First-principles data

Calculations on tetrakis(ethylmethylamido)hafnium adsorbed on W(110) surface covered by half a monolayer of oxygen on triply coordinated sites in a (2×1) pattern (A = 1.13 nm² per cell) with r2SCAN+rVV10 (remark: crowded by its periodic images) yield a shortest distance from the molecule's Hf to the surface's O of 2.25 Å, a shortest distance from the molecule's N to the surface's W of 2.29 Å, a largest relative Hf–N bond length change (elongation) in the adsorbed molecule of 13 % and an adsorbate net charge from Bader analysis of 0.30 e.

Calculations on HfI4 adsorbed on amorphous TiO₂ with 4.1 OH/nm² (A = 1.46 nm² per cell) with r2SCAN+rVV10 (remark: one patch of a glass that a learned potential made) yield a shortest distance from the molecule's Hf to the surface's O of 2.13 Å, a shortest distance from the molecule's I to the surface's Ti of 2.94 Å, a largest relative Hf–I bond length change (elongation) in the adsorbed molecule of 15 % and an adsorbate net charge from Bader analysis of 0.08 e.

With r2SCAN+rVV10, we obtain for (cyclopentadienyl)tris(dimethylamido)hafnium adsorbed on a-WO₃ surface (4.1 OH nm⁻²) representing the native oxide of tungsten (A = 1.46 nm² per cell) (remark: one patch of a glass that a learned potential made) a shortest distance from the molecule's Hf to the surface's O of 2.22 Å, a shortest distance from the molecule's N to the surface's W of 2.15 Å, a largest relative Hf–N bond length change (elongation) in the adsorbed molecule of 12 % and an adsorbate net charge from Bader analysis of 0.34 e.

Calculations on tetrakis(dimethylamido)hafnium adsorbed on a full inhibitor layer of ethanol (bound by EtOH + OH* → C2H5O* + H2O; 4.5 per nm²), less one molecule per cell, on hydroxylated monoclinic ZrO₂(1̄11) facet bearing 4.5 bridging OH groups per square nanometer (A = 1.33 nm² per cell) with r2SCAN+rVV10 yield a shortest distance from the molecule's Hf to the surface's O of 2.30 Å, a z(Hf, precursor) − z(top heavy atom, undisturbed layer) of 0.5 Å and an adsorbate net charge from Bader analysis of -0.03 e.